Simulation summary

| crystal | system | theory | remark | result |
|---|---|---|---|---|
| interstitial H in amorphous InGaZnO4 (cooling rate of 3 × 10¹² K/s) | model 1 (168 atoms/cell), Fermi level at EC, reservoir ½H2 | DD-PBE0 | a learned potential made the glass; not checked against measurements; includes a lasting rearrangement of the glass | formation energy at the most stable site (charge -1, as a hydroxyl beside two trapped electrons) -0.14 eV |
| low-cristobalite SiO2(101) with 4.9 F per nm² | ligand transfer F* + Hacac → acac* + HF, which hands acac to a top Si atom (originally bonded to 3 O and 1 F), 1.63 nm² surface cell | r2SCAN+rVV10 | the product has a lower form | zero-point correction to the reaction energy (from the separated reactants to the separated products) -0.07 eV |